First-principles data

| crystal | space group | theory | heat of formation [eV atom⁻¹] |
|---|---|---|---|
| AlLa3 | Cmcm, No. 63 | DFT (r2SCAN) | -0.18 |